DFT results

Q: What does ωB97M-V/C-PCM//B3LYP-D4 give for the cleavage of the Ge-H bond of Ge(SiH3)3-H (a cluster model of SiGe) by OH⁻ with N(CH3)4⁺ in aqueous solution (3 further explicit waters, etchant at 1 mol/L, its parts already together, direct path with no adduct) (remark: this method missed its lab check; in ωB97M-V/SMD it lies below a neighboring minimum, so is no barrier from that side)?
A: The ΔG of TS2 vs. separated reactants (H transfer, 25 °C) is 111.4 kJ/mol.

Task: estimate the ωB97M-V/C-PCM//B3LYP-D4 result for the aqueous cleavage of the Si-O bond of Si(OSiH3)2(O⁻)-OSiH3 (a cluster model of SiO2 in an alkali) by HF with H3O⁺ (3 further explicit waters, etchant at 1 mol/L, its parts already together, associative path) (remark: this method missed its lab check; in ωB97M-V/SMD it lies below a neighboring minimum, so is no barrier from that side).
Answer: ΔG of TS2 vs. separated reactants (H transfer, 25 °C) -79.4 kJ/mol and G(TS3, Si-O breaking) − ΣG(isolated reactants) at 25 °C -83.3 kJ/mol

Task: estimate the LC-ωPBE-D3(BJ)/SMD//B3LYP-D4 result for the aqueous oxidation of the Si-Sb bond of SiH2(OH)-SbH2 (a cluster model of antimony-doped silicon) by H2O2 with F⁻ (3 further explicit waters, etchant at 1 mol/L, its parts already together, multistep oxidation) (remark: this method missed its lab check; the vibrations don't confirm a saddle).
Answer: ΔG of TS2 vs. separated reactants (Si–Sb cleavage, 25 °C) 67.6 kJ/mol

Q: What does ωB97M-V/SMD//B3LYP-D4 give for Ge-Ge bond oxidation by aqueous peracetic acid (Ge cluster model Ge(GeH3)(OH)2-GeH3) (3 further explicit waters, etchant at 1 mol/L, multistep oxidation) (remark: this method missed its lab check; probably too high, as this functional overestimates saddles with a long O-O bond)?
A: The G(TS2) − G(separated reactants), 2 Ge–O bonds form, Ge–Ge breaks, O–O breaks, 25 °C is 102.5 kJ/mol.

Q: What does LC-ωPBE-D3(BJ)/SMD//B3LYP-D4 give for the oxidation of the Ga–Sb bond in the GaSb cluster model Ga(OH)2(H2O)-SbH2 by Br2 in aqueous solution (3 further explicit waters, etchant at 1 mol/L, multistep oxidation) (remark: this method missed its lab check; no saddle was found, so a constrained structure stands in for it; includes the metal's uptake of water; the metal may hold too few waters)?
A: The G(TS2) − ΣG(isolated reactants) for the Sb–Br bond-forming step at 25 °C is -186.0 kJ/mol.

Q: What does ωB97M-V/C-PCM//B3LYP-D4 give for the Si-Si bond-breaking attack of OH⁻(aq) on the Si(SiH3)3-SiH3 cluster model of silicon (3 further explicit waters, etchant at 1 mol/L, associative path) (remark: this method missed its lab check; no saddle was found, so a constrained structure stands in for it; in ωB97M-V/SMD it lies below a neighboring minimum, so is no barrier from that side)?
A: The free energy of the second transition state (Si–Si bond breaking) with respect to the isolated reactants at 25 °C is 32.8 kJ/mol.

Q: What does PBE0-D3(BJ)/SMD//B3LYP-D4 give for Ge–N bond breaking by HF2⁻(aq) in the GeF3-NHGe(OH)3 cluster model of an oxidized Ge nitride surface (3 further explicit waters, etchant at 1 mol/L, associative path) (remark: this method missed its lab check; in ωB97M-V/SMD it lies below a neighboring minimum, so is no barrier from that side)?
A: The ΔG(TS2, 3 H transfers) vs. separated reactants at 25 °C is -28.2 kJ/mol.

Task: estimate the ωB97M-V/C-PCM//B3LYP-D4 result for the aqueous cleavage of the Ge-O bond of Ge(GeH3)3-OH (a cluster model of germanium) by F⁻ (3 further explicit waters, etchant at 1 mol/L, associative path) (remark: this method missed its lab check; in ωB97M-V/SMD it lies below a neighboring minimum, so is no barrier from that side).
Answer: relative Gibbs energy of TS2 (Ge-O cleavage and H transfer, 25 °C, separated reactants = 0) 68.2 kJ/mol